Calculated properties

HSE06 hybrid DFT run on extra oxygen atom in an interstitial position near the SiO2/SiC(11-20) boundary (4H polytype), distance to interface 1 = 0.6 Å, in a-SiO2, CN(Si) = 2 at q = +2, CN(Si) = 2 at q = -2 (remark: one site in one model; its rebonding leaves an atom further out short of a bond; its depth differs with its charge) finished: net spin moment, q = -2 = 0.00 μB, closest-neighbor bond length of the O atom, to Si, charge state -2 = 1.587 angstrom, IAO charge of the O atom, charge state -2 = -0.93 e